ωB97X-D3(BJ) run on gaseous AlCl3(OH2)⁻, doublet, in loosely held pieces, anion of: aquatrichloroaluminium finished: stockholder (Hirshfeld) charge on Al = 0.36 e, Hirshfeld partial charge on each chlorine atom = -0.35 e, Al Hirshfeld spin population = 0.03, minimum Cl atomic spin population (Hirshfeld) = 0.00, maximum Hirshfeld atomic spin population for Cl = 0.01
DFT-r2SCAN run on amorphous GaZnO_x (Ga/Zn = 5/1), O atom (bonded to 3 Ga; 2.96 Å from the defect) at interstitial H (charge -1; as a hydroxyl; nearest metals Ga at 2.4 Å, Ga at 2.6 Å, Ga at 2.6 Å, Ga at 2.8 Å and Zn at 2.8 Å) (remark: such values missed their lab check; a learned potential made the glass; it may ionize in a larger cell; metals trap two of the electrons, and in HSE06 such forms are almost never as stable as charge +1; includes a lasting rearrangement of the glass; the sign means little, as η is near 1) finished: ¹⁷O C_Q = -4.39 MHz, quadrupole asymmetry parameter η = 0.95
B3LYP-D4/C-PCM run on the aqueous cleavage of the Si-O bond of Si(OH)2F-OSiH3 (a cluster model of SiO2) by acetic acid, 3 further explicit waters, etchant at 1 mol/L, associative path (remark: this method missed its lab check) finished: Gibbs free energy at 25 °C of the upper point relative to the lower point (points taken from the ωB97M-V barrier) = 79.6 kJ mol⁻¹
DFT-r2SCAN run on amorphous 1:2:1 indium-gallium-zinc oxide, Zn atom (bonded to 4 O; 2.60 Å from the defect) at interstitial H (charge -1; as H on metal; nearest metals Zn at 1.7 Å, Ga at 1.9 Å, Zn at 2.6 Å, Ga at 2.9 Å and In at 3.0 Å) (remark: such values missed their lab check; a learned potential made the glass; usually not the lowest form at this charge; includes a lasting rearrangement of the glass) finished: ⁶⁷Zn quadrupole coupling constant (C_Q) = 22.2 MHz, quadrupole asymmetry parameter η = 0.81